{"formula": "reaction chain-C6* → CCCCC* + C* on Si-terminated tetragonal MoSi2(112)", "case": "chain-C6: a chain of bare carbon atoms", "xc": "rev-vdW-DF2", "remark": "not checked against measurements; the surface itself rearranges", "reaction energy (each species adsorbed separately) [eV]": 0.84}
{"formula": "(110) facet of ZnF2", "case": "top Zn atom (originally bonded to 5 F) carrying 1 NH3, 1.65 nm² supercell", "xc": "r2SCAN+rVV10", "Bader charge of the Zn atom [e]": 1.47, "total Bader charge of the ligands [e]": 0.16, "outward displacement of the Zn atom [Å]": 0.17, "length of the Zn atom's shortest bond to the surface [Å]": 2.03, "number of the Zn atom's remaining bonds to the surface": 5}
{"formula": "wurtzite ZnO doped with 16.7% Mg on the cation sites", "case": "(0001) growth plane, +3% biaxial strain, disorder represented by a single quasi-random Zn40Mg8O48 supercell", "xc": "DFT-PBEsol", "remark": "not checked against measurements", "static permittivity perpendicular to c (at fixed strain)": 9.47, "static permittivity along c (at fixed strain)": 10.87}
{"formula": "(0001) surface of AlN with three fluorine atoms for every four outermost aluminum atoms", "case": "surface F atom (bonded to Al, and to Al of the adsorbate; 0.1 Å below the adsorbate-free surface's top heavy atom; one of 2 alike) beside reacted AlMe2Cl (split into C2H6Al (on Al and F) and Cl (on Al)), coverage = 1.00/nm2", "xc": "r2SCAN ΔSCF on r2SCAN+rVV10 geometries", "remark": "its lab check passed, but had no case like this; the slab has an unscreened polarization field; the slab's own field lowers the top's lines by roughly 0.55 eV against the substrate's; other products may be lower", "core-level F 1s binding energy (from the vacuum level of the adsorbate-free surface, calibrated to one measured line) [eV]": 693.54}
{"formula": "gaseous Cu(nacnac)(CO)", "case": "name: carbonyl(N,N'-dimethyl-2,4-pentanediiminato)copper", "xc": "PBE0-D3(BJ)//ωB97X-D3(BJ)", "remark": "not checked against measurements", "vertical ionization energy [eV]": 6.72, "adiabatic ionization energy [eV]": 6.62}
{"formula": "(0001) face of beta-Si3N4 bearing 6.0 NH2 and 6.0 NH species per square nanometre", "case": "C atom (in C6H20N4Ta; bonded to 3 H and N; one of 6 alike) of the adsorbed product of the step N-Ta(NMe2)4* + NH3 → N-Ta(NH2)(NMe2)3* + HNMe2 (earlier: Ta(NMe2)5 binds at N-H and loses NMe2 as HNMe2), coverage = 0.67/nm2", "xc": "PBEsol ΔSCF on r2SCAN+rVV10 geometries", "remark": "its lab check passed, but had no case like this; the product may have lower forms", "core-level C 1s binding energy (from the vacuum level of the adsorbate-free surface, calibrated to one measured line) [eV]": 289.76}
{"formula": "amorphous gallium-zinc oxide (1:1 Ga:Zn)", "case": "interstitial H (charge 0; as H on metal; nearest metals Zn at 1.7 Å, Zn at 2.4 Å, Ga at 2.6 Å, Zn at 2.9 Å and Ga at 3.0 Å)", "xc": "LAK on r2SCAN geometries", "remark": "not checked against measurements; a learned potential made the glass; this form is never the stable one in HSE06", "standard deviation of the whole ESR pattern from In, Ga and H hyperfine splittings [mT]": 16.2, "standard deviation of the whole ESR pattern from In, Ga and H hyperfine splittings (without the nucleus that adds most) [mT]": 1.3, "participation ratio of the spin (as a share of a cell of about 160 atoms)": 0.037}
{"formula": "gaseous SiCl3(NHMe)⁻", "case": "doublet, anion of: trichloro(methylamino)silane", "xc": "ωB97X-D3(BJ)", "Hirshfeld charge on the Si atom [e]": 0.19, "least positive Hirshfeld charge on one Cl atom [e]": -0.36, "most positive Hirshfeld charge on one Cl atom [e]": -0.26, "Hirshfeld charge on the methylamido ligand [e]": -0.24, "Hirshfeld spin population on the Si atom": 0.55, "lowest Hirshfeld spin population on one Cl atom": 0.07}
{"formula": "amorphous mixed oxide of indium, gallium and zinc in the atomic proportions 10:1:1", "case": "In atom (bonded to 4 O; to 5 O without the defect; 2.14 Å from the defect) at an O vacancy holding one H (charge -1; as H on metal; the missing O was bonded to 3 In; nearest metals Ga at 1.6 Å, In at 2.1 Å, In at 2.1 Å, In at 2.2 Å and In at 3.9 Å)", "xc": "HSE06 on r2SCAN geometries", "remark": "such values missed their lab check, which had only other elements; a learned potential made the glass; it may ionize in a larger cell; metals trap two of the electrons, and in HSE06 such forms are almost never as stable as charge +1", "quadrupole coupling C_Q of ¹¹⁵In [MHz]": 220}
{"formula": "W on the Cu site at the (101)[010] symmetric tilt grain boundary of θ-CuAl2", "case": "areal solute density 4.34 atoms/nm²", "xc": "PBEsol + Landauer transport", "remark": "the same calculation in r2SCAN missed its lab check on pure metals' clean boundaries; a lower structure of the clean boundary exists; the solute changed the boundary's structure; may not be converged", "specific resistance added to the clean boundary's [fΩ m²]": 1.58, "specific resistance [fΩ m²]": 2.22, "mean electron reflection probability [%]": 69.2, "Landauer conductance per area [×10¹⁵ S/m²]": 0.3116}
{"formula": "(101)-oriented α-cristobalite SiO2 with a single-silanol surface concentration of 4.9 × 10¹⁴ cm⁻²", "case": "C atom (in C10H18HfNO; bonded to 3 H and N; one of 2 alike) of the adsorbed product of the step O-Hf(C5H5)(NMe2)2* + iPrOH → O-Hf(C5H5)(NMe2)(OiPr)* + HNMe2 (earlier: HfCp(NMe2)3 binds at O-H and loses NMe2 as HNMe2), coverage = 0.61/nm2", "xc": "r2SCAN ΔSCF on r2SCAN+rVV10 geometries", "remark": "not checked against measurements; the product may have lower forms", "core-level C 1s binding-energy shift (relative to C bonded to 3 H and N in gaseous HfCp(NMe2)3) [eV]": 0.11, "initial-state part of the C 1s shift (relative to C bonded to 3 H and N in gaseous HfCp(NMe2)3) [eV]": 0.67, "final-state (screening) part of the C 1s shift (relative to C bonded to 3 H and N in gaseous HfCp(NMe2)3) [eV]": -0.56}
{"formula": "Cs7O", "sg": "P-6m2", "case": "r2SCAN structure", "xc": "HSE06 + Boltzmann transport with a constant mean free path", "remark": "not checked against measurements", "transverse orbital magnetoresistance Δρ/ρ (averaged over three axes, with field times mean free path at 100 T nm) [%]": 14, "transverse orbital magnetoresistance Δρ/ρ (averaged over three axes, with field times mean free path at 1000 T nm) [%]": 210, "longitudinal orbital magnetoresistance Δρ/ρ (averaged over three axes, with field times mean free path at 100 T nm) [%]": 7.1, "longitudinal orbital magnetoresistance Δρ/ρ (averaged over three axes, with field times mean free path at 1000 T nm) [%]": 59}
{"formula": "gas-phase addition TS for MoOCl4 + H2O → Mo(OH)2Cl4", "case": "singlet PES", "xc": "ωB97X-D3(BJ)", "H-O distance (breaking bond) [Å]": 1.29, "H-O Mayer bond order (breaking bond)": 0.33, "Mo-O distance (forming bond) [Å]": 2.06, "Mo-O Mayer bond order (forming bond)": 0.74, "H-O distance (forming bond) [Å]": 1.15, "H-O Mayer bond order (forming bond)": 0.55}
{"formula": "vacancy-compensated Mg-doped ZrO2 (monoclinic, P21/c) with 3.12% Mg on cation sites and 1.56% vacancies on O sites", "case": "polar-phase (001) in-plane lattice, ε∥ = +2%, this phase in its lowest-energy epitaxial orientation, single quasirandom Zr31MgO63 supercell", "xc": "r2SCAN+rVV10", "mean Bader charge of Mg [e]": 1.77, "mean Bader charge of Zr [e]": 2.68, "mean Bader charge of O [e]": -1.35}
{"formula": "reaction Mo((CH3)3CN)2(N(CH3)2)2(NH)* → Mo((CH3)3CN)2(HN(CH3)2)(N(CH3)2)N* on Mo/N-terminated β-Mo2N(001)", "xc": "harmonic transition-state theory on rev-vdW-DF2", "remark": "this method missed its lab check on barriers; further bonds break past the saddle", "log10 of the forward rate constant in s⁻¹ (200 °C)": 4.7, "log10 of the forward rate constant in s⁻¹ (300 °C)": 6.1, "log10 of the forward rate constant in s⁻¹ (400 °C)": 7.0, "log10 of the backward rate constant in s⁻¹ (300 °C)": 7.3}
{"formula": "substitutional tungsten (W_Ga) near the interface in an amorphous Al2O3-on-InGaZnO4 stack, both layers amorphous", "case": "z = 2.4 Å into amorphous InGaZnO4, with z = 0 at interface 1", "xc": "TASK", "remark": "one site in one model; shallow levels aren't counted", "stable charge across the gap of amorphous InGaZnO4 [e]": 3}